formula & symmetry & system & method & remark & result \\
\hline
the aqueous oxidation of the Si-Sn bond of Si(OH)3-SnH3 (a cluster model of SiGeSn) by peracetic acid & - & 3 further explicit waters, etchant at 1 mol/L, multistep oxidation & PBE0-D3(BJ)/SMD//B3LYP-D4 & this method missed its lab check; the change with temperature is unreliable & log10 of the per-bond transition state theory rate in s⁻¹ at 80 °C in 1 M etchant 1.3 \\
wurtzite GaN alloyed with Li and Zr at 2.08% and 4.17% of the cation sites, respectively & - & stress-free, Ga45Zr2LiN48 SQS supercell, one configuration & HSE06 & not checked against measurements & kt² 2.4 % \\
amorphous Ta2O5 with 4.7 OH per nm² & - & reaction O-H* + Ru(tmm)(CO)3 → O-Ru(CO)3(tmm·H)* (Ru(tmm)(CO)3 = tricarbonyl(trimethylenemethane)ruthenium) at a full inhibitor layer of trimethoxy(propyl)silane (bound by Si(nPr)(OMe)3 + H* → SiC5H13O2* + CH4O; 1.6 per nm²), 1.27 nm² cell, gas at 10 Pa & transition-state theory on HSE06-D3(BJ)//r2SCAN+rVV10 & not checked against measurements; a higher saddle may lie on the way; an unconfirmed saddle; one patch of a glass that a learned potential made; the slab has a lower form; with estimated vibrations & E_a(from adsorbed state, 250 °C) in the Arrhenius rate law 1.51 eV; log10[k(250 °C)/s⁻¹] for the adsorbed precursor state reacting -1.3; log10 of the back-reaction rate constant in s⁻¹ at 250 °C 0.5; log10(r_fwd / s⁻¹) per site at 250 °C, reverse reaction neglected -8.6 \\
third transition state in the aqueous cleavage of the Si-Si bond of Si(SiH3)(CH3)(OH)-SiH3 (a cluster model of silicon with carbon) by OH⁻ & - & 3 further explicit waters, etchant at 1 mol/L, associative path; at this point: H transfer & B3LYP-D4/C-PCM & - & Si-Si bond distance (bond to the leaving group) 4.004 Å; magnitude of the imaginary vibrational frequency 1105 cm⁻¹ \\
Hf-O bond breaking by H3PO4(aq) in HfO2 modeled as a Hf(OH)3-OHf(OH)3 cluster & - & microsolvated by 3 extra waters, 1 mol/L etchant, metal binds the entering ligand first & r2SCAN-D4/SMD//B3LYP-D4 & this method missed its lab check; a lower path may exist; the metal has fewer neighbors than in many solids, so may react far more easily than its film; the metal may hold too few waters; ωB97M-V's barriers on metals are below measured ones; forms with a further bridge, which can be much lower, were left out & Gibbs energy of activation at 25 °C taken as the largest increase from the reactants or any preceding minimum on or off the reaction path 51.5 kJ mol⁻¹; log10 of the per-bond transition state theory rate in s⁻¹ at 25 °C in 1 M etchant 3.8 \\
hydroxylated α-cristobalite SiO2(101) with 4.9 single silanols per nm² & - & reaction O-WF5* + SiH4 → O-WHF4* + SiH3F (ligand swap with a co-reactant; following O-H* + WF6 → O-WF5* + HF; the grafted W is bonded to one O of the surface), slab model with a 1.63 nm² lateral cell & rev-vdW-DF2//r2SCAN+rVV10 & not checked against measurements & reactant adsorption energy (negative if bound) -0.24 eV; reaction energy ΔE, separated reactants → separated products 0.44 eV; energy of reaction from isolated reactants to isolated products, at the best site identified 0.48 eV; reaction energy ΔE, separated reactants → adsorbed products (before desorption) 0.29 eV; desorption energy of the gaseous product 0.15 eV \\
180°-twisted SnSe2 bilayer shifted halfway from AbC AcB to AbC BaC stacking & - & stacking listed bottom to top, anions in uppercase & rev-vdW-DF2 & not checked against measurements; sensitive to the choice of valence shells & relative stacking energy (AbC AcB set to zero) 25.88 meV per unit cell; vertical distance between the nearest atomic planes of adjacent layers 3.060 Å \\
the gas-phase reaction TiCl3(OAc) → TiCl3 + OAc & - & - & ωB97M(2)//PBE0-D3(BJ) & not checked against measurements & bond-breaking enthalpy at 298 K 400.6 kJ mol⁻¹ \\
out-diffusion of fluorine at the stepped (321) surface of molybdenum & - & F_sub → F_ads at 1.8 atoms nm⁻², minimum-energy sites, subsurface site taken within the first 2.15 Å & BEEF-vdW on rescaled rev-vdW-DF2 geometries & not checked against measurements; a host atom moved far off its site & zero-point-exclusive overall barrier height 0.34 eV \\
gas-phase reaction SiCl(OiPr)3 → SiCl(OiPr)2 + OiPr & - & - & ωB97M-V//PBE0-D3(BJ) & not checked against measurements & bond-breaking enthalpy at 298 K 525.4 kJ mol⁻¹; reaction Gibbs free energy at 298 K and 1 bar 462 kJ mol⁻¹; reaction Gibbs free energy at 500 K and 1 bar 417 kJ mol⁻¹; reaction Gibbs free energy at 700 K and 1 bar 372 kJ mol⁻¹ \\
amorphous InGaZnO4 quenched at 270 K/ps & - & O atom (bonded to 3 In; 2.69 Å from the defect) at an O vacancy holding two H (charge 0; as two H on metals; the missing O was bonded to 2 In and 1 Ga; nearest metals Ga at 1.8 Å, In at 2.3 Å, Zn at 2.8 Å, In at 2.9 Å and Zn at 3.5 Å) & LAK on r2SCAN geometries & such values missed their lab check; a learned potential made the glass; includes a lasting rearrangement of the glass & ¹⁷O NMR quadrupolar coupling parameter C_Q 5.21 MHz \\
orthorhombic diantimony triselenide & - & Y-on-Sb substitution, 4c Wyckoff site, 6 Se neighbors, mean distance 2.95 Å & DD-RSH-CAM & a charge may not be stable; the carriers may be the host's own & lowest stable charge state q -2 e \\
AlSb (aluminium antimonide) & F-43m & slip by 1/6[11-2] on the (111) plane, glide set, free-electron concentration of 2×10²⁰ cm⁻³ & HSE06 on r2SCAN geometries & not checked against measurements & γ_us (normal relaxation only) 1136 mJ/m²; generalised stacking fault energy at complete slip, with relaxation restricted to the normal direction 25.2 mJ/m² \\
V_O in a-In-Ga-Zn-O (In:Ga:Zn = 1:1:4) & - & sample-averaged value & r2SCAN & a learned potential made the glass; not checked against measurements & long-range migration barrier from the lowest-energy site, charge state +2 1.42 eV \\
InP (indium monophosphide) & F-43m & CTB on (111), twinned by rotation, not reflection, normal strain −3%, stress held constant and its work counted & HSE06 on r2SCAN geometries & not checked against measurements & fault energy per unit area 11.1 mJ/m² \\
reaction NbF5(AsH3)(g) → NbF5(g) + AsH3(g) & - & - & B2GP-PLYP-D3(BJ)//ωB97X-D3(BJ) & not checked against measurements & bond dissociation energy D_0 0.49 eV \\